Simulation summary

DFT-PBEsol gives La2Ru6SiGe3 (space group P-6m2) an electronic density of states near the Fermi level (within about 0.4 eV) of 0.883 states/eV per atom. DFT-PBE gives hexagonal Hf5Ge3 (space group P63/mcm) ((10-10) in-plane biaxial strain of -1.5%, no out-of-plane cell relaxation) an electronic density of states near the Fermi level (within about 0.4 eV) of 0.495 states/eV per atom, a strain-induced change in total energy of 9.262 meV/atom and a ⟨σ∥⟩ (tension positive) of -5.063 GPa. GFN1-xTB (tight binding) gives trigonal TiMoS4 (space group P-3m1) (under biaxial strain of +1.5% in the (0001) plane) (remark: doubtful: it relaxed to a cell whose proportions differ from the given one's by over 8%) an electronic density of states near the Fermi level (within about 0.4 eV) of 0.459 states/eV per atom, a strain-induced change in total energy of 4.519 meV/atom and a ⟨σ∥⟩ (tension positive) of 2.536 GPa. optB88-vdW gives orthorhombic ReMoS3Se (space group Pmm2) ((010) in-plane biaxial strain of -2.4%, no out-of-plane cell relaxation) an electronic density of states near the Fermi level (within about 0.4 eV) of 0.389 states/eV per atom.